Calculated properties

DFT (r2SCAN) predicts that ScHfTi2N5 (space group Cm) has a formation energy of -1.83 eV per atom.

DFT (r2SCAN) predicts that HBO (space group R32) has a formation energy of -1.33 eV per atom. Measurements on B3O3H3 (boroxin) find a formation enthalpy of -1262 kJ/mol, or -1.453 eV/atom (298 K).

DFT (r2SCAN) predicts that α-lithium metaborate has a formation energy of -2.52 eV per atom. As measured, LiBO2 (P21/c) has a formation enthalpy of -1032.2 kJ/mol, or -2.6745 eV/atom (298.15 K).

DFT (r2SCAN) predicts that Sr5Br8 (space group P4/n) has a formation energy of -2.17 eV per atom.

DFT (r2SCAN) predicts that TaCoOsGe (space group F-43m) has a formation energy of -0.20 eV per atom.

r2SCAN+U predicts that CaTiGeO5 (space group C2/c) has a formation energy of -2.91 eV per atom.

r2SCAN+rVV10 predicts that La2CdSe4 (space group I-42d) has a formation energy of -1.82 eV per atom.

DFT-PBE gives LaHf4TaO12 (space group Imm2) a formation energy of -3.32 eV per atom.